Simulation summary

Crystal	Symmetry	Case	expt.	Method	Remark	Result
C$_4$H$_9$NO$_2$Se	P$\bar{1}$, No. 2	+1% uniaxial strain along [010], other dimensions held	-	rVV10	-	energy relative to the unstrained cell 0.108 meV/atom; uniaxial stress, positive in tension 0.514 GPa
ScGaGe	Cmcm, No. 63	-	-	r²SCAN	-	density of states within about 0.2 eV of the Fermi level 0.341 states/eV per atom; shear modulus (Hill average) 41.31 GPa; Young's modulus (Hill average) 107.1 GPa; Poisson's ratio (Hill average) 0.296; longitudinal speed of sound in a polycrystal 4.985 km/s; transverse speed of sound in a polycrystal 2.685 km/s
ZnMg$_4$S$_2$Se$_3$	I$\bar{4}$m2, No. 119	-	-	r²SCAN	-	density 3.208 g/cm³; mean distance to the nearest neighbour 2.483 Å; lattice constant a 4.075 Å; lattice constant c 28.90 Å; mean distance from the Mg site to its 4 nearest neighbours 2.529 Å
AgAl2AsSe2	I-4m2	-	-	HSE	-	energy of formation -0.71 eV per atom
Cr$_2$TiTe$_2$Se$_2$	Cm, No. 8	-	-	GGA-PBEsol	-	density of states within about 0.2 eV of the Fermi level 0.610 states/eV per atom; spin polarisation near the Fermi level 31.63 %; largest spin moment on one atom 3.157 μB
GeSc$_4$Se$_7$	P$\bar{3}$m1, No. 164	+2.25% uniaxial strain along [11-20], other dimensions held	-	r2SCAN+rVV10	-	energy relative to the unstrained cell 3.598 meV/atom; uniaxial stress, positive in tension 2.186 GPa
N-niobium(V) oxide	-	+3% biaxial strain in the (100) plane, other dimensions held	-	HSE	-	mean distance to the nearest neighbour 1.857 Å; shortest distance from Nb to its first shell of neighbours 1.718 Å; longest distance from Nb to its first shell of neighbours 2.559 Å
InGa$_2$AlSb$_4$	Ama2, No. 40	-	-	HSE	doubtful: it includes the strain energy of another functional's geometry	energy relative to the I-4 order 8.533 meV/atom
CuSnGeO5	C2/c	-	-	SevenNet-l3i5 (machine-learned potential)	-	lowest optical phonon at the zone centre (negative if imaginary) 41.75 cm⁻¹
C$_6$H$_8$N$_2$O$_2$	P2$_1$/c, No. 14	-	-	HSE06+D3(BJ)	-	calculated band gap 3.25 eV
SnInO$_4$	I$\bar{4}$m2, No. 119	-	-	AM05	-	density of states within about 0.2 eV of the Fermi level 1.156 states/eV per atom
Mo3W3Si2	R32	+1% biaxial strain in the (0001) plane	-	HSEsol+SOC	-	calculated band gap 0.00 eV
PdS$_2$Br$_6$	P$\bar{1}$, No. 2	on the lattice of PdSe2Br6	-	DFT-LDA	-	calculated smallest direct gap 1.228 eV
Li$_3$In	I4/mmm, No. 139	on the lattice of Pd3In	-	rev-vdW-DF2	-	density of states within about 0.2 eV of the Fermi level 0.364 states/eV per atom; mean Fermi velocity 8.584 10⁵ m/s; elastic constant C11 40.51 GPa; elastic constant C12 41.60 GPa; elastic constant C13 40.75 GPa; elastic constant C33 33.56 GPa
SnGe$_2$SiSe$_8$	P$\bar{4}$, No. 81	+1% biaxial strain in the (100) plane, other dimensions held	-	r²SCAN	-	calculated smallest direct gap 2.070 eV
Pd$_6$Cu$_2$Zn	Fmmm, No. 69	-	-	r²SCAN	-	energy of formation -0.22 eV per atom
Ca$_2$HfZr$_3$Ir$_4$	C222, No. 21	-	-	DFT-LDA	-	calculated band gap 0.00 eV
Sr2AgZn2Sb3	P63/mmc	at 0.5 GPa	-	HSE	-	calculated band gap 0.00 eV
La$_8$P$_2$Te$_4$SeS	C2/m, No. 12	-	-	r²SCAN	-	elastic Debye temperature 258.5 K
Cr$_2$Co$_3$Ir$_3$	Fmmm, No. 69	+0.75% uniaxial strain along [100]	-	GGA-PBEsol	doubtful	net moment 0.13 μB per atom
ScBiS3	R3c	-1% biaxial strain in the (0001) plane	-	HSE	-	lattice constant a 6.759 Å; lattice constant c 18.00 Å; density 4.900 g/cm³; mean distance to the nearest neighbour 2.588 Å; shortest distance from Bi to its first shell of neighbours 2.748 Å; longest distance from Bi to its first shell of neighbours 2.849 Å
KHgBr$_3$	Pm$\bar{3}$m, No. 221	-	KHgBr3 (phase not stated): formation enthalpy = -550.2 kJ/mol	GGA-PBEsol	-	energy of formation -1.05 eV per atom
Sr$_4$Te$_3$S	Pm$\bar{3}$m, No. 221	+2% uniaxial strain along [001]	-	GGA-PBEsol	-	lowest optical phonon at the zone centre (negative if imaginary) -40.68 cm⁻¹; mean electronic relative permittivity 5.884; long-wavelength refractive index (mean over directions) 2.426
In3Al2BP6	P3m1	-	-	HSEsol	-	calculated band gap 0.58 eV